bilayer of GaSe-type GaInS2 (S-Ga-In-S from the bottom) on SnS2 in AbC AbbA stacking, sites labeled bottom to top, uppercase for anions and lowercase for cations, strained to the same lattice parameter | optB86b-vdW (remark: not checked against measurements) | valence-band maximum (VBM) vs. vacuum above the slab -6.654 eV | energy of the conduction band bottom with the top-side vacuum level set to zero -5.744 eV
hydrogen-free a-SiOC containing 9 at.% carbon (Si42C10O64 cell), reaction Si-O + H2S → Si-SH + H-O of one molecule with one Si-O bond, at one 1.67 Å bond selected for low transition-state and product energies, attacked Si coordinated by 4 O, leaving O by 2 Si, Si–O–Si angle 133° | r²SCAN on r²SCAN+rVV10 geometries (remark: not checked against measurements; the glass is a bond-switching model) | relative energy ΔE of the reactant complex (free gas + empty glass = 0) -0.21 eV
In-Ga-O in the amorphous phase (In:Ga at. ratio 1:2), O atom (bonded to 1 In and 2 Ga; 3.42 Å from the defect) at interstitial H (charge -1; as a hydroxyl; nearest metals Ga at 2.4 Å, In at 2.8 Å, Ga at 2.9 Å, Ga at 3.1 Å and Ga at 3.4 Å) | r2SCAN meta-GGA (remark: not checked against measurements; a learned potential made the glass; metals trap two of the electrons, and in HSE06 such forms are almost never as stable as charge +1; without the cell's charged background, about 0.2 eV higher per unit of positive charge; with the core hole its sign may differ) | initial-state O 1s core-level binding energy shift relative to the O average in the defect-free film 0.10 eV | O 1s binding energy shift in the initial-state approximation, relative to the same atom without the defect -0.24 eV
a free-standing (100) film of 8 cation layers cut from polar orthorhombic (Pmn21) HfO2, indexed on a 3.4 × 5.1 × 3.8 Å cell, with 3 H2O taken up on each face per 39 Å² cell | r²SCAN+rVV10 (remark: not checked against measurements) | average surface M–O_3c bond length 2.10 Å | average q_Bader of surface O bound to 3 cations -1.31 e | average bond length of surface OH bonded to 1 metal atom 2.05 Å | mean net Bader charge of OH attached to 1 cation at the surface -0.69 e | average bond length of surface OH bridging 2 metal atoms 2.20 Å | average net charge from Bader analysis of surface OH attached to 2 metal centers -0.69 e
OH-terminated anatase TiO2(001) with 4.7 terminal OH groups per nm², reaction (O)2Ti(OiPr)2* + H2O → (O)2Ti(OH)(OiPr)* + iPrOH (co-reactant's ligand exchange; following O-H* + Ti(OiPr)4 → O-Ti(OiPr)3* + iPrOH and then O-H* + O-Ti(OiPr)3* → (O)2Ti(OiPr)2* + iPrOH; the grafted Ti is bonded to two O of the surface), lateral cell area of 1.28 nm² | HSE06-D3(BJ)//r²SCAN+rVV10 (remark: not checked against measurements) | E_ads before reaction (negative = bound) -0.57 eV | ΔE_rxn from the separated reactants to the separated products 0.33 eV | reaction energy ΔE, separated reactants → adsorbed products (before desorption) -0.37 eV | energy cost of desorbing the gaseous product from the surface 0.70 eV
porous organosilicate glass (SiCOH) with two methyl groups to three Si (modelled as Si27C18O45H54), reaction Si-O + CH3OH → Si-OCH3 + H-O of one molecule with one Si-O bond, lowest found in a search over such bonds | r²SCAN+rVV10 (remark: barely checked against measurements; the glass is a bond-switching model; probably about 0.2 eV too low, to judge by coupled cluster on molecules) | barrier height ΔE‡ relative to the infinitely separated molecule and glass 0.73 eV
alpha-SnO [P4/nmm], In on Sn's site next to In on Sn's site, charge 0, atom: O with 3 Sn at 2.18 to 2.20 Å and 1 In at 2.30 Å, 2.3 Å from the defect | r²SCAN ΔSCF (remark: such values missed their lab check; less sure, as charge may have moved towards the hole) | O 1s binding energy shift with respect to the pristine bulk -0.12 eV | ΔE_B(O 1s) due to final-state effects (vs. the pristine host) 0.00 eV
2H-tungsten diselenide, complex of an O substitutional on Se and a Cl substitutional on Se (OSe–ClSe), 2H polytype, at the measured lattice, charge +1, C3v symmetry, local vibrational mode: the 2nd highest of 4, 2-fold degenerate | HSE06 hybrid DFT | mode frequency (harmonic) 514 cm⁻¹
wurtzite gallium(III) nitride, complex of a Ga vacancy and a Si substitutional on Ga (VGa–SiGa), charge -1, C1 symmetry, atom: the defect's Si, with 4 N as neighbours | r2SCAN meta-GGA (remark: the defect has a further local mode, which wasn't calculated) | ω_E (stiffest axis, all other atoms clamped) 615 cm⁻¹ | middle principal Einstein frequency of the atom with the rest of the lattice held fixed 519 cm⁻¹ | single-atom vibrational frequency in the softest direction with all other atoms frozen 499 cm⁻¹
amorphous indium gallium zinc oxide with an atomic ratio of In:Ga:Zn = 2:1:3, O atom (bonded to 2 In, 1 Ga and 1 Zn; 3.75 Å from the defect) at interstitial H (charge -1; as H on metal; nearest metals Zn at 1.7 Å, In at 1.8 Å, Zn at 2.7 Å, Zn at 2.8 Å and Zn at 3.0 Å) | r2SCAN meta-GGA (remark: not checked against measurements; a learned potential made the glass; usually not the lowest form at this charge; includes a lasting rearrangement of the glass; without the cell's charged background, about 0.2 eV higher per unit of positive charge; with the core hole its sign may differ) | initial-state O 1s core-level binding energy shift relative to the O average in the defect-free film 0.15 eV | O 1s binding energy shift in the initial-state approximation, relative to the same atom without the defect -0.21 eV
tetragonal rutile stannic oxide, S substitutional on O (SO), total magnetization (μB): 1 for q = +1, 0 for q = 0 | DD-r²SCAN (remark: one charge is never the lowest (negative U)) | (0/+) CTL above the VBM 1.65 eV | (0/+) CTL below the CBM 2.34 eV
In-Zn-O in the amorphous phase (In:Zn at. ratio 2:1), O atom (bonded to 2 In and 1 Zn at 2.04 to 2.18 Å), quenched, defect-free, sample ID 4 | r2SCAN meta-GGA (remark: such values missed their lab check; a learned potential made the glass) | C_Q (e²qQ/h) of ¹⁷O 3.80 MHz | EFG asymmetry parameter η 0.79